| Crystal | Space group | Case | Functional | Local magnetic moment on Mg in the transition state [μ_B] | Defect relaxation volume in the saddle-point configuration [Å³] | d_min(Mg-Ti) at the TS [Å] | d_min(Mg-Al) at the TS [Å] |
|---|---|---|---|---|---|---|---|
| Ti2AlC | P63/mmc | Mg migration by the vacancy mechanism, on Al's site, paired with a vacancy of Al | r²SCAN | 0 | 7.3 | 2.92 | 2.98 |